Computed values

reaction SiH₂I₂* → SiHI₂* + H* on Si-terminated NiSi₂(111) precovered with 1.7 PF₃ per nm², 1.15 nm² of surface per periodic cell by r²SCAN+rVV10//rev-vdW-DF2 (remark: the same calculation in rev-vdW-DF2 missed its lab check on clean surfaces' barriers; an adsorbed state may be short-lived) => transition-state energy relative to the adsorbed reactant 0.57 eV, reverse barrier referenced to the products adsorbed separately 1.79 eV
cleavage of the Si–O bond by HF in water for the Si(OH)₃-OSi(OH)₃ cluster model of SiO₂, 1 M etchant, 6 more waters treated explicitly, associative channel by ωB97M-V/SMD//B3LYP-D4 (remark: this method missed its lab check; the change with temperature is unreliable) => free energy of activation ΔG_act (80 °C, max. rise from reactants or any prior minimum) 58.4 kJ mol⁻¹, lg(k/s⁻¹) per bond from Eyring theory at 80 °C and c(etchant) = 1 mol/L 4.2
amorphous As₂Se₃ network, one NH3 molecule by r²SCAN+rVV10 (remark: not checked against measurements; a learned potential made the glass; in some cells one of the path's saddles is unconfirmed, so the barrier may be too low, or a lower path may be missing, or counted from a lower form of the glass) => energy barrier for diffusion along the easiest path through the glass (highest point minus lowest-energy site, median of 5 supercells) 1.13 eV, E_top − E_site for diffusion, ZPE included (highest point of the easiest path through the glass above the lowest-energy site, 5-cell median) 1.09 eV
layered hexagonal (held flat) AlN with Li on 8.33% of the cation sites and Ta on 8.33% of the cation sites, stress-free, one quasi-random Al40Li4Ta4N48 cell by r²SCAN+rVV10 (remark: not checked against measurements) => a lattice parameter 3.322 Å, c-axis lattice constant 4.215 Å
V_O–H complex near the m-HfO₂(001)/a-SiO₂ interface, a-SiO₂ side of interface 1, d = 0.6 Å by HSE06 hybrid DFT (remark: one site in one model; not checked against measurements) => binding energy of H relative to a free H atom (positive if bound), charge state +1 before and after binding 3.58 eV, binding energy of H relative to a free H atom (positive if bound), charge state 0 before and after binding 1.85 eV
a-GaZnO (Ga:Zn = 1:1), O atom (bonded to 2 Ga and 1 Zn; 3.18 Å from the defect) at an O vacancy (charge 0; the missing O was bonded to 1 Ga and 3 Zn; nearest metals Zn at 1.5 Å, Zn at 1.6 Å, Zn at 1.9 Å, Ga at 1.9 Å and Zn at 3.7 Å) by r2SCAN meta-GGA (remark: such values missed their lab check; a learned potential made the glass) => ¹⁷O NMR quadrupolar coupling parameter C_Q 6.11 MHz, asymmetry parameter of the nuclear quadrupole interaction 0.26
cubic zinc sulfide, interstitial W (Wᵢ) by r2SCAN meta-GGA => shortest W–S bond length, q = +3 2.59 Å, shortest W–Zn bond length, q = +2 2.54 Å, shortest W–Zn bond length, q = +1 2.52 Å, shortest W–Zn bond length, q = 0 2.51 Å, shortest W–S bond length, q = -1 2.41 Å
amorphous 1:4:1 indium-gallium-zinc oxide, Ga atom (bonded to 4 O; 2.29 Å from the defect) at interstitial H (charge +1; as a hydroxyl; nearest metals Ga at 2.3 Å, Ga at 2.4 Å, Zn at 2.5 Å, Zn at 2.6 Å and Ga at 3.1 Å) by r2SCAN meta-GGA (remark: such values missed their lab check; a learned potential made the glass; the sign means little, as η is near 1) => ⁷¹Ga QCC (C_Q) 10.9 MHz, asymmetry parameter of the nuclear quadrupole interaction 0.98
a-GaZnO (Ga:Zn = 5:1), Ga atom (neighbours O at 1.89, 1.91, 1.93 and 2.09 Å; H at 1.62 Å; nearest metal Ga at 3.08 Å; 1.62 Å from the defect) at interstitial H (charge -1; as H on metal; nearest metals Ga at 1.6 Å, Ga at 2.3 Å, Ga at 2.8 Å, Ga at 2.9 Å and Zn at 3.0 Å) by LAK ΔSCF on r²SCAN geometries (remark: not checked against measurements; a learned potential made the glass; usually not the lowest form at this charge; without the cell's charged background, about 0.2 eV higher per unit of positive charge) => Ga 2p binding energy relative to the average for gallium in the defect-free film -0.43 eV
monoclinic zirconia, interstitial N (Nᵢ), net magnetization 0 μB (q = +1), 1 μB (q = 0), metastable geometry for q = +1 by DD-r²SCAN (remark: a lower electronic state was found; one charge is never the lowest (negative U); the host also self-traps holes; such values missed their lab check) => E_em^vert (h⁺ capture, initial q = 0) 0.58 eV
amorphous 3:2:1 indium-gallium-zinc oxide, O atom (bonded to 1 In and 2 Ga; 2.72 Å from the defect) at an O vacancy holding one H (charge -1; as H on metal; the missing O was bonded to 2 In and 1 Ga; nearest metals Ga at 1.7 Å, In at 1.8 Å, In at 2.2 Å, Ga at 3.1 Å and Ga at 3.4 Å) by r2SCAN meta-GGA (remark: such values missed their lab check; a learned potential made the glass; it may ionize in a larger cell; metals trap two of the electrons, and in HSE06 such forms are almost never as stable as charge +1) => ¹⁷O NMR quadrupolar coupling parameter C_Q 5.70 MHz, asymmetry parameter of the nuclear quadrupole interaction 0.20
TiN(111) with a complete NH monolayer at the would-be N positions, Si atom (in Cl3Si; bonded to 3 Cl, and to N of the surface) of the adsorbed product of the step N-H* + SiCl4 → N-SiCl3* + HCl, surface coverage 1.08 nm⁻² by r²SCAN+rVV10 (remark: an idealized termination; the product may have lower forms) => r(Si-Cl) 2.08 Å, adsorbate–substrate bond distance d(Si–N) 1.66 Å, Δz above the uppermost heavy atom of the adsorbate-free surface 1.8 Å
germanium-I, interstitial O next to a substitutional N dopant (Oᵢ–N_{Ge}), at the measured lattice, charge +1, Cs symmetry, local vibrational mode: the 5th highest of 5 by r2SCAN meta-GGA => harmonic wavenumber shift Δν for ¹⁵N-for-¹⁴N substitution at the defect's nitrogen atom -10.3 cm⁻¹
amorphous In-Zn oxide (In:Zn = 2:1), Zn atom (bonded to 4 O; 3.24 Å from the defect) at an O vacancy holding two H (charge 0; as two H on metals; the missing O was bonded to 2 In and 2 Zn; nearest metals Zn at 2.1 Å, In at 2.3 Å, In at 2.5 Å, In at 3.0 Å and Zn at 3.3 Å) by r2SCAN meta-GGA (remark: such values missed their lab check; a learned potential made the glass; includes a lasting rearrangement of the glass; the sign means little, as η is near 1) => zinc-67 quadrupolar coupling C_Q 9.0 MHz, asymmetry parameter of the nuclear quadrupole interaction 0.93
2H-WS₂ (space group P63/mmc) doped with 2.3×10²¹ cm⁻³ tellurium occupying 6.25% of the sulfur sites, periodically doped bulk layered solid, neutral dopants, cell held at the pristine r2SCAN+rVV10 size and shape, no spin-orbit interaction by TASK on r²SCAN+rVV10 geometries (remark: not checked against measurements) => shift of the valence band maximum on doping, referenced to the host atomic cores 0.062 eV, spectral weight retained by the valence band edge 95 %, Te character of the VBM 1.3 %, energy shift of the bottom of the conduction band on doping, with the cores of the host atoms lined up -0.067 eV, unfolded spectral weight of the conduction band minimum 94 %, proportion of the CBM wavefunction residing on Te 4.2 %
PtAl2 (Fm-3m), free-standing 1.14 nm diameter [110] nanowire, 25 atoms per repeat, as Al16Pt9 by RPBE on rescaled r²SCAN geometries (remark: not checked against measurements) => excess energy with respect to bulk at 0 K with metallic platinum as the reference for surplus atoms 0.385 eV/atom, excess energy per unit nominal surface area at 0 K with metallic platinum as the reference for surplus atoms 1.00 J m-2
Al/Ru-terminated RuAl(110) with adsorbed cyclo-CH₂CH₂CH₂CH₂CH by rev-vdW-DF2 => net Bader charge of the adsorbate -0.28 e, ΔΦ upon adsorption (1 adsorbate per 1.01 nm²) -0.86 eV, upper end of the adsorbate's harmonic vibrational spectrum 3002 cm⁻¹
amorphous InGaZnO4 with 6.9 OH per nm², band of the bend of OH bonded to Ga (the lower in wavenumber of 2 such; one mode per cell) at the reacting site before the step O-H* + WF6 → O-WF5* + HF, 1.2 nm² cell by rev-vdW-DF2 (remark: such values missed their lab check in r2SCAN+rVV10; one small patch, and a learned potential made the glass) => harmonic frequency 824 cm⁻¹
thermal ALD of NiSi on Ni/Si-terminated NiSi(010) (axes b < a < c) from Ni(acac)2, then SiH3CH3, doses: 10 Pa for 2 s then 100 Pa for 10 s, with 5 s purges, acac: acetylacetonate by a mean-field microkinetic model on RPBE//rev-vdW-DF2 (worse than guessing on published processes) (remark: this model missed its lab check; may include a sideways shift of the top layer, which this method favours; the precursor already loosens a ligand as it lands; the model has no sink for the precursor's carbon, so any that stays limits growth; saturation is unsure, as dense layers rebuild the surface; no growth of NiSi, with solid C favoured; that may be false, as this functional puts deposition too far uphill) => net Ni GPC at 200 °C 0.00 atoms/nm², net Si GPC at 200 °C 0.053 atoms/nm²
Cp/Ti₅Si₃(0001) (Si/Ti-terminated), 1.44 nm² of surface per periodic cell by r²SCAN+rVV10//rev-vdW-DF2 (remark: not checked against measurements; the surface itself rearranges; run without spin, with rev-vdW-DF2's change with spin added; the program warned about an electronic state) => ΔE_f per adsorbate at 2.8 nm^-2 vs. CH₄(g) and H₂(g), mean 5.13 eV
beta-gallium oxide, Ir on the Ga site (IrGa), charge +1, spin 1/2, on the Ga site with 6 O at a mean 2.00 Å, about Cs symmetry, nucleus: Ga with 4 O at 1.82 to 1.91 Å, 3.36 Å from the atom with the most spin by PBEsol on HSE06 geometries => ⁶⁹Ga quadrupole coupling constant 21.1 MHz, local spin population from Voronoi analysis 0.006 electrons
gas-phase dissociative electron attachment e⁻ + V(NtBu)H3 → V(NtBu)H2 + H⁻ by ωB97M-V//ωB97X-D3(BJ) (remark: not checked against measurements; unsure, as CCSD(T) disagrees; the double hybrid and the other functionals disagree) => thermodynamic threshold (T = 0 K) 1.45 eV
amorphous 1:3:6 indium-gallium-zinc oxide, Ga atom (bonded to 4 O; 3.59 Å from the defect) at interstitial H (charge -1; as H on metal; nearest metals Zn at 1.7 Å, Ga at 1.9 Å, Zn at 2.1 Å, Ga at 2.4 Å and Zn at 2.9 Å) by LAK on r²SCAN geometries (remark: such values missed their lab check; a learned potential made the glass; usually not the lowest form at this charge) => ⁷¹Ga QCC (C_Q) -9.1 MHz
gaseous CoCp(CO)(thf), name: carbonyl(cyclopentadienyl)(tetrahydrofuran)cobalt by binary-encounter-Bethe (BEB) theory on G0W0 levels//ωB97X-D3(BJ) (remark: not checked against measurements; a ground state's spin is unsure) => total electron-impact ionization cross section Q_ion(50 eV) 29.9 Å², total electron-impact ionization cross section Q_ion(70 eV) 32.3 Å², total electron-impact ionization cross section Q_ion(100 eV) 32.1 Å², total electron-impact ionization cross section Q_ion(200 eV) 26.7 Å², total electron-impact ionization cross section Q_ion(500 eV) 16.4 Å², total electron-impact ionization cross section Q_ion(1000 eV) 10.1 Å²
short-circuited W(110)/HfO₂(001)/W(110) capacitor with a polar Pca2_1 film, 8 cation planes thick, bcc W strained to fit the film, abrupt single-domain model, polarization counted from cubic fluorite, polarized from bottom to top, with one O moved from the film's outermost layer into the electrode at the bottom interface, one per 79 Å², neutral cell, planes counted from the interface that the polarization points away from by r²SCAN+rVV10 (remark: not checked against measurements) => defect-induced band-edge shift in cation plane 1 (referenced to E_F) 0.05 eV, defect-induced band-edge shift in cation plane 2 (referenced to E_F) -0.22 eV, defect-induced band-edge shift in cation plane 3 (referenced to E_F) -0.19 eV, defect-induced band-edge shift in cation plane 4 (referenced to E_F) -0.14 eV, defect-induced band-edge shift in cation plane 5 (referenced to E_F) -0.10 eV, defect-induced band-edge shift in cation plane 6 (referenced to E_F) -0.07 eV
RuO₄ adsorbed on GaN(0001) with OH on 3/4 of the top Ga atoms and H₂O on the remaining 1/4, 0.95 intact molecules per nm² by r²SCAN+rVV10 (remark: not checked against measurements; the slab has an unscreened polarization field; the surface is metastable, as it has a lower form) => electronic adsorption energy ΔE_ads, exothermic negative -0.47 eV
reaction Rh(acac)(cod)* → Rh(cyclo[CH2CH2CHCHCH2CHCHCH])(acac)* + H* on Rh(111) precovered with 15.9 Zn per nm², 1.57 nm² cell, acac: acetylacetonate, cod: 1,5-cyclooctadiene by rev-vdW-DF2 (remark: this method missed its lab check on clean surfaces' barriers) => transition-state energy relative to the adsorbed reactant 1.59 eV, energy of the activated complex relative to the reactant in the gas phase 0.76 eV
molybdenum phosphide (MoP) (No. 187), vacancy-mediated migration of In, on the Mo sublattice, in a pair with one Mo vacancy by RPBE on r²SCAN geometries (remark: not checked against measurements; a structure wasn't relaxed in its final electronic state) => E_b(solute–vacancy), with E_b > 0 for attraction 0.38 eV
cubic boron nitride, Cr on the B site (CrB), charge -1, spin 2, about Cs symmetry, nucleus: B with 4 N at 1.50 to 1.59 Å, 2.59 Å from the atom with the most spin by DD-PBE0 on HSE06 geometries (remark: the sign means little, as η is near 1) => C_Q(¹¹B) -0.56 MHz
TiB2 (P6/mmm), Bi migration by the vacancy mechanism, on Ti's site, paired with a vacancy of Ti by r2SCAN meta-GGA (remark: not checked against measurements; may not be converged with the cell's size) => E_b(solute–vacancy), with E_b > 0 for attraction 0.84 eV
amorphous 2:1:3 indium-gallium-zinc oxide, O atom (bonded to 2 In, 1 Ga and 1 Zn; 3.99 Å from the defect) at an O vacancy holding one H (charge +1; as H on metal; the missing O was bonded to 3 In; nearest metals In at 2.1 Å, In at 2.2 Å, In at 2.6 Å, Ga at 2.7 Å and Ga at 3.2 Å) by r2SCAN meta-GGA (remark: not checked against measurements; a learned potential made the glass; without the cell's charged background, about 0.2 eV higher per unit of positive charge; with the core hole its sign may differ) => initial-state O 1s binding energy relative to the average for oxygen in the defect-free film 0.02 eV, change in the atom's initial-state O 1s binding energy on introducing the defect 0.04 eV
calcium oxide (CaO) (No. 225), tensile loading in the [100] direction, uniaxial stress state by DFT (PBEsol) (remark: past the first instability in r2SCAN) => true stress at 10% elongation 11.1 GPa, true stress at 12.5% elongation 11.9 GPa, true stress at 15% elongation 12.4 GPa, true stress at 17.5% elongation 12.5 GPa, true stress at 20% elongation 12.4 GPa, true stress at 22.5% elongation 12.2 GPa